elementary step Mo(NH3)(PF3)2* → Mo(NH2)(PF3)2* + H* on β-Mo2N(001) (Mo/N termination) | rev-vdW-DF2 (remark: this method puts whole depositions too far uphill) | ΔE of reaction with adsorbates at infinite separation: -0.66 eV
hydroxylated monoclinic ZrO2(-111), with 2.3 terminal OH, 2.3 bridging OH and 2.3 H2O per nm², reaction O-H* + Hf(NEtMe)4 → O-Hf(NEtMe)3* + HNEtMe (first ligand exchange), 1.33 nm² cell | RPBE//r2SCAN+rVV10 (remark: not checked against measurements) | reaction energy with both reactants and products at infinite separation: -0.31 eV | energy change from the separated reactants to the separated products, at the energetically preferred site found: 0.08 eV | product-complex energy relative to the separated reactants (products adsorbed, not yet desorbed): 0.82 eV | desorption energy of the gaseous product: -1.13 eV